DFT results

B₂CoOs₄Sc₂W (space group P4/mbm) by DFT (PBEsol) -> density 14.30 g/cm³, energy above competing phases -12 meV/atom, states at Fermi level 0.48 per eV per atom
Co₃Pd₉Ti₄ (space group P-3m1) by DFT (r2SCAN) -> net magnetic moment 0.2 μB/atom